Within r2SCAN+rVV10, bis(hexafluoroacetylacetonato)palladium adsorbed on α-cristobalite SiO2(101) with 4.9 single silanols per nm² (coverage 0.61 × 10¹⁴ cm⁻², molecular state) is found to have a d_min(H···O) for O-H···O hydrogen bonds donated by the surface of 2.01 Å, a largest-magnitude change in C-F bond length on adsorption (signed) of 0.016 Å and a largest-magnitude change in Pd-O bond length on adsorption (signed) of 0.012 Å.
Within r2SCAN+rVV10, SiMe3(NMe2) adsorbed on β-Si3N4(0001) with 6.0 OH and 6.0 NH per nm² (coverage 0.67 × 10¹⁴ cm⁻², molecular state) (remark: the surface is metastable, as it has a lower form) is found to have a shortest donor-H-to-acceptor distance in O-H···N hydrogen bonds from the surface of 1.51 Å, a largest-magnitude change in Si-N bond length on adsorption (signed) of 0.048 Å, a largest-magnitude change in C-N bond length on adsorption (signed) of 0.020 Å and a largest-magnitude change in Si-C bond length on adsorption (signed) of -0.018 Å.